First-principles data

r2SCAN+rVV10 gives the etch step (*O)2Si(OH)2 + H2O(g) + H2O(g) → (*O)Si(OH)3 + *OH + H2O(g) (H2O breaking the Si-O back bond, with a second H2O as the proton's relay; once the site has reacted with 1 H2O) on a-SiO2 surface with OH coverage of 4.1 nm⁻² (at the Si atom initially coordinated to four O atoms at 1.62, 1.63, 1.63 and 1.64 Å, breaking the 1.63 Å bond, 1.45 nm² supercell) (remark: one patch of a glass that a learned potential made; one site of one small amorphous model; the surface is metastable, as it has a lower form; so low a frequency is only rough) a ν_imag(TS) (lower bound) of 159 cm⁻¹. r2SCAN+rVV10 predicts that the etch step (*Ge)(*GeH)(*Si)SiH + H2O(g) + H2O(g) → (*Ge)(*GeH)(*Si)Si(OH) + H2(g) + H2O(g) (H2O replacing H, with a second H2O as the proton's relay) on Si0.5Ge0.5(100)-(2×1), with one H on each dimer atom (at a site where one Si atom starts bonded to H at 1.49, Si at 2.36, Ge at 2.40, Ge at 2.45 Å, 1.22 nm² cell) (remark: one random arrangement of the alloy) has a lower bound on ν‡, the imaginary frequency at the saddle point of 603 cm⁻¹. r2SCAN+rVV10 predicts that the etch step (*Ge)(*GeH)2GeH + HF(g) + H2O(g) → (*Ge)(*GeH)GeHF + *GeH2 + H2O(g) (HF breaking the Ge-Ge chain bond, with H2O as the proton's relay) on (110)-oriented germanium in which every top surface atom carries one H atom (1.36 nm² slab model) has a ν_imag(TS) (lower bound) of 223 cm⁻¹. r2SCAN+rVV10 gives the reaction SiH3Cl(g) → SiH3* + Cl* (dissociative adsorption) at the two atoms of one dimer (bare Si and bare Si) on otherwise Cl-covered Si(001)-2×1 (2.36 nm² cell) (remark: so low a frequency is only rough) a lower bound for the imaginary frequency ν‡ at the saddle point of 177 cm⁻¹. r2SCAN+rVV10 gives the etch step (*N)2(*NH)Si(OCH3) + HF(g) + H2O(g) → (*N)2(*NH)SiF + CH3OH(g) + H2O(g) (HF replacing OCH3, with H2O as the proton's relay) on β-Si3N4(0001) with 6.0 NH2 and 6.0 NH per nm² (1.50 nm² cell) (remark: so low a frequency is only rough) a ν_imag(TS) (lower bound) of 127 cm⁻¹.